Calculated properties

| formula | functional | remark | barrier height from the adsorbed reactant to the transition state [eV] |
|---|---|---|---|
| Ru(C2H4)Cl(CO)3(a) → RuCl(CO)3(a) + C2H4(a) on the ruthenium (0001) surface | rev-vdW-DF2 | this method missed its lab check; a ligand is bound by another atom than usual; only an estimate, as no saddle converged | 0.88 |
| dissociation of adsorbed MoO(OH)I2 into adsorbed MoO2I2 and H on Mo(111) | rev-vdW-DF2 | this method missed its lab check; the barrier may be far too high, as the path may not begin at the reactant's lowest pose | 1.78 |